Computed values

Compound  Space group  Case  Method  Remark  Result  measured
ZrGe  Cmcm  neutral interstitial Ge, supercell of 24 atoms  HSE06  -  electronic density of states near the Fermi level (within about 0.4 eV) 0.311 states/eV per atom  -
Co3PdNi  R3m  -  PBEsol  -  electronic density of states near the Fermi level (within about 0.4 eV) 1.141 states/eV per atom; DOS spin polarization near EF -64.42 %; VRH shear modulus G 104.5 GPa; Hill-averaged Young's modulus 271.6 GPa; elastic constant C11 396.0 GPa; elastic constant C12 151.4 GPa  -
MgAg2Zn  Fm-3m  Mg-site Pb, 1-in-8 replacement  r²SCAN  -  electronic density of states near the Fermi level (within about 0.4 eV) 0.249 states/eV per atom  -
In2BSb3  I-4m2  Sb-site Bi (next to 2 B), 1-in-15 replacement  LDA  -  electronic density of states near the Fermi level (within about 0.4 eV) 0.167 states/eV per atom  -
Ca2Cu3Ge  P63/mmc  Ge-site Si, 1-in-6 replacement  PBEsol  -  electronic density of states near the Fermi level (within about 0.4 eV) 0.405 states/eV per atom  -
Y5InGa2  I4/mcm  neutral Y vacancy (4-fold site), 32-atom cell  r²SCAN  -  electronic density of states near the Fermi level (within about 0.4 eV) 0.778 states/eV per atom  -
Sr8PtBi5  I-4  neutral Pt interstitial, 28-atom cell  r²SCAN+SOC  -  electronic density of states near the Fermi level (within about 0.4 eV) 0.249 states/eV per atom  -
Ti4TaV3C4  R3m  -  r²SCAN+SOC  -  electronic density of states near the Fermi level (within about 0.4 eV) 0.748 states/eV per atom  -
theta-Al2Cu  -  Cu-site Ir, 12.5% Ir doping  HSE06  -  electronic density of states near the Fermi level (within about 0.4 eV) 0.293 states/eV per atom  -
TlAuSe  C2/m  Se-site Sb, 1-in-12 replacement  WC  -  electronic density of states near the Fermi level (within about 0.4 eV) 0.149 states/eV per atom  -
Cu3Au-type MnNi3  -  -  AM05  -  electronic density of states near the Fermi level (within about 0.4 eV) 1.169 states/eV per atom; DOS spin polarization near EF 18.28 %; largest local magnetic moment (spin contribution) 3.023 μ_B  ordered moment = 3.18 μB (Cu3Au type, ordered, for Mn, 298 K, neutron diffraction)
La2AgCu3As4  C222  As-site Ge (site 2 of 3), 1-in-12 replacement  HSE06  -  electronic density of states near the Fermi level (within about 0.4 eV) 0.137 states/eV per atom  -
Ca3NTe  R-3m  Te-site Se, 1-in-7 replacement  vdW-DF-C09  -  electronic density of states near the Fermi level (within about 0.4 eV) 0.426 states/eV per atom  -
TaNb2WS8  Pmm2  S-site O (next to 1 Nb and 2 Ta), 1-in-16 replacement  HISS+SOC  -  electronic density of states near the Fermi level (within about 0.4 eV) 0.244 states/eV per atom  -
Sr2Au2Al  C2/m  -  vdW-DF-cx  -  electronic density of states near the Fermi level (within about 0.4 eV) 0.620 states/eV per atom  -
bcc Mo  -  Na substitutional, 1-in-32 replacement  optB88-vdW  doubtful  electronic density of states near the Fermi level (within about 0.4 eV) 0.621 states/eV per atom  -